Calculated properties

Crystal & Space group & System & Method & Remark & Substitution energy [eV] \\
\hline
Ca$_{2}$Ru$_{2}$O$_{7}$ & I4$_{1}$/amd, tetragonal & Zn incorporated on the Ru sublattice (Zn$_\text{Ru}$), 1 out of 8 & HSE06 hybrid DFT & doubtful: the cell isn't fully relaxed & 0.00 \\